Simulation summary

r2SCAN ΔSCF on r2SCAN+rVV10 geometries predicts that a Cl atom (bonded to Ti, and to Zr of the surface; one of 3 alike) of intact adsorbed TiCl4 on bare (-111) surface of monoclinic ZrO₂ (adsorbed at an areal density of 0.75/nm²) (remark: its lab check passed, but had no case like this) has a binding energy E_b of the chlorine 2p3/2 level with respect to the vacuum level of the surface without adsorbates (calibrated to one measured line) of 204.03 eV.
HSE06 ΔSCF on r2SCAN+rVV10 geometries predicts that a Cl atom (bonded to Zr; one of 4 alike) of intact adsorbed ZrCl4 on (10-10) surface of AlN with one OH group bound to each outermost aluminum atom and one hydrogen atom to each outermost nitrogen atom (adsorbed at an areal density of 1.08/nm²) (remark: its lab check passed, but had no case like this; the surface is metastable, as it has a lower form) has a binding energy E_b of the chlorine 2p3/2 level with respect to the vacuum level of the surface without adsorbates (calibrated to one measured line) of 203.20 eV.
PBEsol ΔSCF on r2SCAN+rVV10 geometries predicts that a Cl atom (bonded to 2 Hf of the surface; Cl-surface Hf 2.54 to 2.76 Å) of reacted Si2Cl6 (split into Cl4Si2 (on O) and 2 × Cl (on Hf)) on bare monoclinic HfO2(001) (coverage 0.95 per nm²) (remark: its lab check passed, but had no case like this; the surface is metastable, as it has a lower form; other products may be lower) has a binding energy E_b of the chlorine 2p3/2 level with respect to the vacuum level of the surface without adsorbates (calibrated to one measured line) of 203.68 eV.